DFT-LDA predicts that Fe3Ni (space group R-3m, rhombohedral) has a density of states N(E) averaged over approximately EF ± 0.2 eV of 1.143 states/eV per atom, a Fermi velocity averaged over the Fermi surface of 2.753 10⁵ m/s, a spin polarization around the Fermi energy of -40.19 % and a largest on-site spin moment of 2.423 μ_B.